Computed values

PBE+D3(BJ) run on AlIn3N2As2 (space group P3m1) (remark: doubtful: it includes the strain energy of another functional's geometry) finished: energy of mixing ΔE_mix (reference states: Al2NAs and In2NAs, both in space group P3m1) = 96.40 meV atom⁻¹